DFT results

According to DFT (PBEsol), B3-type Al₀.₇₅Sc₀.₂₅N with B at 8.33% cation-site occupancy (zero external stress, random alloy modelled by one Al₃₂Sc₁₂B₄N₄₈ SQS) (remark: not checked against measurements) has a unit-cell parameter a of 4.452 Å.